- Zr$_{3}$Te$_{4}$ (R-3m): r2SCAN+rVV10 ΔH$_{f}$ -0.98 eV/atom
- HoAgSe$_{2}$ (R-3m): DFT-r2SCAN ΔH$_{f}$ -1.35 eV/atom
- LiScTiO$_{4}$ (P2/c): DFT-r2SCAN ΔH$_{f}$ -3.29 eV/atom
- Ag$_{3}$SbTe$_{3}$ (Cc): r2SCAN+rVV10 ΔH$_{f}$ -0.06 eV/atom